SOGGA11 predicts that In3GaPAs3 (space group Amm2) has a minimum optical phonon frequency ω_min at the Γ point (imaginary modes negative) of 18.75 cm⁻¹. HISS gives NbCu (space group P63/mmc) a minimum optical phonon frequency ω_min at the Γ point (imaginary modes negative) of 137.4 cm⁻¹. r²SCAN gives Ti4TaCu3 (space group P4/mmm) a minimum optical phonon frequency ω_min at the Γ point (imaginary modes negative) of 58.57 cm⁻¹. r²SCAN predicts that BaBi2O4 (space group C2/m) has a minimum optical phonon frequency ω_min at the Γ point (imaginary modes negative) of 63.52 cm⁻¹, an ε∞ (isotropic average) of 4.483 and an orientationally averaged refractive index in the long-wavelength limit of 2.117. PET-OMAD-S (machine-learned potential) predicts that Pt3Pd (space group I4/mmm) has a minimum optical phonon frequency ω_min at the Γ point (imaginary modes negative) of 109.0 cm⁻¹. GGA-PBEsol gives YAl3C3 (space group P63/mmc) a minimum optical phonon frequency ω_min at the Γ point (imaginary modes negative) of 47.14 cm⁻¹. GGA-PBEsol predicts that BeMg2Zn2Te5 (space group R3m) (uniaxial [1-100] strain of -1.2%) has a minimum optical phonon frequency ω_min at the Γ point (imaginary modes negative) of 23.81 cm⁻¹, an ε∞ (isotropic average) of 7.292 and an orientationally averaged refractive index in the long-wavelength limit of 2.700. PET-OMAD-S (machine-learned potential) gives Hf2ZrC2N (space group I4mm) a minimum optical phonon frequency ω_min at the Γ point (imaginary modes negative) of 125.7 cm⁻¹. r²SCAN predicts that dithallium selenide (space group P-3m1) has a minimum optical phonon frequency ω_min at the Γ point (imaginary modes negative) of 48.21 cm⁻¹. r²SCAN gives KAuSe2 (space group P4/mbm) (-3% biaxial strain in the (100) plane, other dimensions held) a minimum optical phonon frequency ω_min at the Γ point (imaginary modes negative) of 25.64 cm⁻¹, an ε∞ (isotropic average) of 7.254 and an orientationally averaged refractive index in the long-wavelength limit of 2.693. LDA predicts that Pb4SSe2Te (space group P4/mmm) ((001) plane strained biaxially by +0.5%) has a minimum optical phonon frequency ω_min at the Γ point (imaginary modes negative) of -54.63 cm⁻¹. HSE gives hexagonal Al4SiC4 (uniaxial [1-100] strain of +2%) a minimum optical phonon frequency ω_min at the Γ point (imaginary modes negative) of 84.68 cm⁻¹.